First-principles data

Calculations on Ga$_{4}$Mo$_{2}$Zr [I4/mmm] with DFT (PBEsol) yield a Θ$_{D}$ (elastic) of 402.3 K.

Calculations on SrMg2Ag2Sn2 [R-3m] with DFT (PBEsol) (remark: without LO-TO splitting) yield a top zone-centre optical mode of 242 1/cm.

Calculations on NbCs$_{2}$Br$_{2}$I$_{4}$ [I4/mmm] with DFT (PBEsol) yield a N(E) within ~0.4 eV of E$_{F}$ of 0.749 states/eV per atom.

Calculations on Al$_{3}$Rh$_{2}$Mn [P4/mmm] with BLYP (remark: doubtful: it includes the strain energy of another functional's geometry) yield a ΔH$_{f}$ of -0.75 eV/atom.